According to rev-vdW-DF2, trigonal Ge2SbScTe5 (P3m1) has a hole mass (harmonic mean over directions) of 0.121 m_e.